At the HSE06+D3 level, Ge₃Te₂Se (space group P3̄m1, no. 164) shows a magnetic moment per atom of 0.00 μB/atom.
At the DFT (r2SCAN) level, ScZn₂ (space group P6₃/mmc, no. 194) shows a B0 of 92 GPa.
At the r²SCAN+rVV10 level, Sc₃Si₅ (space group P6̄2m, no. 189) shows a mass density of 3.44 g/cm^3, an E_compound − E_competing phases of 15 meV/atom, an energy of cohesion of 5.24 eV/atom and a density of states at the Fermi energy of 0.40 per eV per atom.
According to rev-vdW-DF2, Ga₈ZrGe₃Br₃₂ (space group C2/m, no. 12) has a magnetic moment per atom of 0.00 μB/atom.
According to DFT (r2SCAN), NaAgGe (space group Imm2, no. 44) has a theoretical band gap of 0.00 eV.
At the DFT (r2SCAN) level, Cu3VO4 (space group I-42m) shows a magnetic moment per atom of 0.00 μB/atom.
At the HSEsol level, LiSr₄B₃N₆ (space group Im3̄m, no. 229) shows a formation energy from the elements of -1.19 eV/atom.
At the DFT (r2SCAN) level, CaMg₄Sn₂ (space group P4₂/mnm, no. 136) shows a formation energy from the elements of -0.34 eV/atom.
According to DFT (r2SCAN), zinc in an interstitial position (Znᵢ) in TaNi₆Al (space group P6₃/mmc, no. 194) (remark: with one Ni atom pushed out of its site) has a voltage for inserting one zinc atom of -2.11 V and a V(host + one Zn atom) − V(host) of 19.8 Å3.
At the DFT (r2SCAN) level, Mg14AgAl (space group P4/mmm) shows a shear modulus of elasticity of 16 GPa and a Young's modulus (Y) of 42 GPa.
At the the study of adsorption in BEEF-vdW (on RPBE's structures) level, the (101̄4) surface plane of ScTaN₂ (space group R3̄m, no. 166) (slab: large) shows a Bayesian error estimate σ for the adsorption energy of oxygen (BEEF-vdW) of 0.39 eV.
At the DFT (r2SCAN) level, Zr₃W(P₂O₇)₄ (space group P1, no. 1) (remark: the magnetic order is undecided) shows a magnetic moment per atom of 0.05 μB/atom.